Computed values

r²SCAN run on Al11O15N (P1, triclinic) finished: magnetization M = 0.00 μB per atom
r²SCAN run on Mn3Ga (Fm-3m, cubic) finished: magnetization M = 0.95 μB per atom; vs experiment: Mn3Ga (cubic D0_3, Fm-3m): saturation moment per atom 0.133 μB (film, 300 K, on V-buffered MgO, possible atomic disorder)